Computed values

bare (10-10) face of AlN, As atom (in AsH2; bonded to 2 H, and to 2 Al of the surface) of reacted AsH3 (split into AsH2 (on Al) and H (on N)), coverage 1.08 per nm² / PBEsol ΔSCF on r2SCAN+rVV10 geometries (remark: its lab check passed, but had no case like this; its calibration, in a metal, may not carry over; other products may be lower) / binding energy E_b of the arsenic 3d5/2 level with respect to the vacuum level of the surface without adsorbates (calibrated to one measured line): 46.59 eV